DFT (r2SCAN) gives NiB (Pnma) a mismatch between the filled Ni d states and copper's of 0.55 eV.

DFT (r2SCAN) gives Pa₂NiPTe (P6₃/mmc, No. 194) a mismatch between the filled Ni d states and copper's of 0.11 eV.

DFT (r2SCAN) predicts that Ni₃GeAs₅ (Pmn2₁, No. 31) has a mismatch between the filled Ni d states and copper's of 0.25 eV.

DFT (r2SCAN) gives LaNi4B4 (P42/n) a mismatch between the filled Ni d states and copper's of 0.42 eV.